With DFT (r2SCAN), we obtain for MgZnO$_2$(Pmc21):Cl_O 3.12%, 1.3×10²¹ cm⁻³ (ordered alloy, periodic array of neutral dopants, site beside 2 Mg and 2 Zn, at the undoped r2SCAN lattice, site symmetry m, no spin-orbit coupling) (remark: the same calculation in HSE06 missed its lab check; another form is close in energy, and other methods may prefer it) an optical effective mass along a (undoped host with as many electrons in rigid bands) of 0.496 m_e, an optical effective mass along b (undoped host with as many electrons in rigid bands) of 0.516 m_e and an optical effective mass along c (undoped host with as many electrons in rigid bands) of 0.505 m_e.
With LAK on r2SCAN geometries, we obtain for MgZnO$_2$(Pmc21):Ce_Mg 6.25%, 1.3×10²¹ cm⁻³ (non-SOC calculation, ordered alloy host at its undoped r2SCAN lattice constants, periodic neutral impurity array) (remark: the same calculation in HSE06 missed its lab check) an optical effective mass along a (undoped host with as many electrons in rigid bands) of 0.496 m_e, an optical effective mass along b (undoped host with as many electrons in rigid bands) of 0.514 m_e and an optical effective mass along c (undoped host with as many electrons in rigid bands) of 0.505 m_e.